aqueous [VOF3(OH)]²⁻, trigonal bipyramidal, doublet
functional: B3LYP-D4/C-PCM with 12 explicit outer waters
d_avg(V–F): 1.939 Å
V–oxo bond length (avg.): 1.603 Å
mean V–O(hydroxido) bond length: 1.911 Å
H-bond count with outer waters (solute as donor): 1
nHB accepted from outer-shell waters: 8

aqueous [VF5(H2O)]⁻, octahedral, doublet
functional: B3LYP-D4/C-PCM with 12 explicit outer waters
d_avg(V–F): 1.841 Å
mean V–O(H2O) bond length: 2.007 Å
H-bond count with outer waters (solute as donor): 2
nHB accepted from outer-shell waters: 5